Computed values

In3Pt2Mg (R3m, No. 160), neutral magnesium vacancy, relative to the pure elements, supercell of 24 atoms
functional: PET-OMAD-S (machine-learned potential)
E_form: 2.25 eV

monoclinic HfO2 (P21/c), (010) surface, 10.4 Å film
functional: PBE
γ_surf: 2.45 J/m2

TaZr3Te8 (P2/m, No. 10), sheet, layer number N = 1
functional: PW91
electron work function: 4.59 eV

stishovite (SiO2), silicon-site silver, site fraction 1/8
functional: r2SCAN
unit cell dimension a: 4.254 Å
lattice constant c: 2.739 Å
mean distance between the dopant and its 6 nearest neighbours: 1.986 Å
ΔV/V (per-atom volumes): 5.989 %